Computed values

compound	symmetry	system	method	remark	result
HfTi2Si2	P4/mbm, tetragonal	(100) face, 10.3 Å thick film	DFT (r2SCAN)	-	E_vac − EF 3.91 eV
Hf2ZrS4Se2	P3m1, trigonal	I incorporated on the Se sublattice (next to 3 Hf), 1 out of 8	r²SCAN+D3(BJ)	-	energy of substitution 0.63 eV
Ru2PtGa3	P4/mmm, tetragonal	neutral vacancy on the Ga sublattice (next to 6 Ga, 4 Pt and 4 Ru), vs. pure elements, 24 atoms/cell	DFT-PBEsol	-	E_f 2.35 eV
Y3Co	Pnma	(100) surface, 6.9 Å film	DFT-PBEsol	-	average distance from each atom to its closest neighbor 2.647 angstrom; geometric slab thickness excluding atomic radii 5.595 angstrom; minimum distance between any two atoms 2.535 angstrom
EuHfS3	Pnma, orthorhombic	(100) face, 14.1 Å thick film	hybrid DFT (HSE06)	-	ionization potential (IP) 5.33 eV
FeNb2O6	C2/m	(001) surface, 6.0 Å film	DFT-PBEsol	-	net magnetization 0.44 μB/atom
RbMoTeO6	P312, trigonal	(11-20) face, 5.3 Å thick film	PBEsol+DMFT	-	highest long-lived on-site d-electron moment in the paramagnetic (PM) phase 0.288 μ_B; largest instantaneous d-shell moment m_inst 1.606 μ_B; quasiparticle mass enhancement 1.460
V8Co	I4/mmm, tetragonal	(110) face, 6.2 Å thick film	hybrid DFT (HSE06)	-	mean density of states in a window of roughly ±0.2 eV centred on EF 0.806 states/eV per atom
cadmium metastannate	R3c, rhombohedral	neutral F in an interstitial position, 40-atom host supercell	r²SCAN-L	-	M_tot per cell 1 μ_B; maximum local spin moment 0.486 μ_B
Sb2Te2Se3	C2/m, monoclinic	-	r²SCAN+D3(BJ)	doubtful: the cell and its end members may not have kept one structure	mixing energy relative to Sb2Te5 and Sb2Se5 in the C2/m structure -1.958 meV atom⁻¹
MgCdZn4Te6	Pmm2	neutral Te vacancy (site 5 of 6), 24-atom cell, from the pure elements	PET-OMat-S (machine-learned potential)	-	E_f 2.83 eV
SrMg2AuGa	I4mm, tetragonal	Zn incorporated on the Mg sublattice, 1 out of 10	DFT-PBEsol	-	mean density of states in a window of roughly ±0.4 eV centred on EF 0.560 states/eV per atom
Cd4SnS3Te2	Cm, monoclinic	neutral vacancy on the Te sublattice (next to 3 Cd and 3 Sn), 30-atom host supercell	DFT (r2SCAN)	-	mean density of states in a window of roughly ±0.4 eV centred on EF 0.150 states/eV per atom
Mg2Cd3Se5	I-4m2	Bi substituting for Se (site 1 of 3), 1 in 25	DD-PBE0	-	computed HOMO-LUMO gap 0.917 eV; M_tot per cell 1 μ_B; maximum local spin moment 0.285 μ_B
Rb3TaSe3Te	Cmc21, orthorhombic	-	hybrid DFT (HSE06)	-	crystal density 4.255 g/cm^3; average distance from each atom to its closest neighbor 2.818 angstrom; a-axis lattice constant 10.87 angstrom; cell length b 13.12 angstrom; cell length c 8.774 angstrom; mean Ta–neighbor distance (4 nearest neighbors) 2.455 angstrom
Ca2YCu4Ge4	C2/m	Hf substituting for Ca, 1 in 6	WC	doubtful: it includes the strain energy of another functional's geometry	energy of substitution -0.34 eV